First-principles data

Formula & Case & Theory & Remark & Result \\
\hline
Al(111) (clean surface) & surface Al atom (bonded to H and 9 Al; 0.2 Å above the adsorbate-free surface's top heavy atom) beside the adsorbed product of the step NH3 → NH2* + H* (NH3 dissociates at a bond to H), coverage 0.91 per nm² & RPBE ΔSCF on r2SCAN+rVV10 geometries & its lab check passed, but had no case like this; the product may have lower forms & Al 2p3/2 core-level binding energy relative to E$_{F}$ (calibrated against one experimental peak) 72.48 eV; XPS chemical shift of Al 2p3/2 from the substrate component -0.16 eV \\
bare α-Al2O3(0001) & surface Al atom (bonded to 3 O, and to O of the adsorbate; 0.3 Å above the adsorbate-free surface's top heavy atom; one of 3 alike) beside intact adsorbed Ti(OMe)4, coverage 0.73 per nm² & PBEsol ΔSCF on r2SCAN+rVV10 geometries & its lab check passed, but had no case like this; its calibration, in a metal, may not carry over & Al 2p3/2 binding energy (referenced to the vacuum level of the adsorbate-free surface, calibrated to one measured line) 78.43 eV \\
bare AlN(10-10) & surface Al atom (bonded to 3 N, and to N of the adsorbate; level with the adsorbate-free surface's top heavy atom; one of 3 alike) beside the adsorbed product of the step Ti(NMe2)4 → Ti(NMe2)3* + NMe2*, coverage 1.08 per nm² & PBEsol ΔSCF on r2SCAN+rVV10 geometries & its lab check passed, but had no case like this; its calibration, in a metal, may not carry over; the product may have lower forms & Al 2p3/2 binding energy (referenced to the vacuum level of the adsorbate-free surface, calibrated to one measured line) 77.79 eV \\
Ru(0001) (clean surface) & Al atom (bonded to C and 2 Cl, and to 3 Ru of the surface) of intact adsorbed AlMeCl2, coverage 0.99 per nm² & RPBE ΔSCF on r2SCAN+rVV10 geometries & its lab check passed, but had no case like this; its calibration, in a metal, may not carry over; at best metastable, as a reacted form is lower & Al 2p3/2 core-level binding energy relative to E$_{F}$ (calibrated against one experimental peak) 73.07 eV \\